Calculated properties

a-Al₀.₆₄Si₀.₂₅B₀.₁₁O₀.₈₃N₀.₅₃ by r2SCAN+rVV10 (remark: a learned potential made the glass) -> average Born effective charge of Al 2.73 e, average Born effective charge of B 2.04 e, average Born effective charge of N -2.21 e, average Born effective charge of O -1.89 e, average Born effective charge of Si 3.10 e